Computed values

compound & space group & functional & Sc–neighbour distance averaged over the 4 closest atoms [Å] & Al–neighbour distance averaged over the 4 closest atoms [Å] \\
\hline
Ba3ScAlBi4 intermetallic & Cm, monoclinic & r2SCAN & 2.920 & 2.901 \\